DFT results

Zr2TiPdNi3P4 (Pm, monoclinic); HSE06 hybrid DFT (remark: doubtful: it includes the strain energy of another functional's geometry); energy of mixing from Zr3PdNi3P4 and Ti3PdNi3P4 in the Pm structure: 16.23 meV/atom